Calculated properties

The (311) face of Mn₃Pt in Pm3̄m (4.3 Å thick) was studied in HSEsol (remark: doubtful), where its WF equals 4.24 eV.
Within HSE06+D3, a freestanding sheet of CuB₂C₈N₈ (copper(II) tetracyanidoborate) in C2/m (number of layers: 2) is found to have a net spin moment of 0.05 μB per atom.
Within DFT-r2SCAN, a neutral Au antisite on the Bi site (AuBi) in CaAuBi in R3̄m (24-atom supercell, elemental reference states) is found to have a defect formation enthalpy ΔH_f of 0.62 eV.
Substitutional C on the N site (CN) in HfZr₂N in R3̄m (substituted fraction x = 1/7) was studied in DFT-PBEsol, where its density of states within about 0.4 eV of the Fermi energy equals 0.975 states/eV per atom.
Within PET-OMat-S (machine-learned potential), the (001) surface of YFeAl4 in Pmma (6.7 Å film) is found to have an E_surf of 1.16 J/m^2.
Substitutional Fe on the Hg site (FeHg) in montroydite (mercury monoxide) (substituted fraction x = 1/16) was studied in r2SCAN+rVV10 (remark: doubtful: the moment doesn't fit the electron count, so bands are partly filled on this k-mesh), where its net spin magnetisation per cell equals 4.963 Bohr magnetons and its largest single-site spin moment (m_max) equals 3.790 Bohr magnetons.
Within DFT-PBEsol, the (001) face of Ti₃V₂N₄ in C2/m (18.6 Å thick) is found to have a WF of 3.81 eV.
The (001) face of FePt₂ in I4/mmm (11.3 Å thick) was studied in DFT-PBEsol, where its net spin moment equals 1.26 μB per atom.